Calculated properties

indium(I) iodide (space group Cmcm), (001)-oriented surface, film thickness 9.3 Å by r2SCAN → surface formation energy 0.1 J m-2
AlIn3N4 (space group P6_3mc) by r2SCAN → excess enthalpy over a mechanical mixture of P63mc InN and P63mc AlN 26.12 meV/atom
marcasite-type chromium diantimonide, (010)-oriented surface, film thickness 16.9 Å by MACE-MPA-0 (machine-learned potential) → surface formation energy 0.7 J m-2
Sc3In2N5 (space group Immm) by PBE → calculated Eg (direct) 1.060 eV